DFT results

Al7BN8 (space group Cm), Ca replacing B, chemically ordered alloy by HSE06 -> distance between Ca and its nearest neighbor N in the +1 charge state 2.21 Å, Δr(Ca) from the lattice site, q = +1 0.17 Å, distance between Ca and its nearest neighbor N in the 0 charge state 2.22 Å, Δr(Ca) from the lattice site, q = 0 0.14 Å, distance between Ca and its nearest neighbor N in the -1 charge state 2.24 Å, Δr(Ca) from the lattice site, q = -1 0.18 Å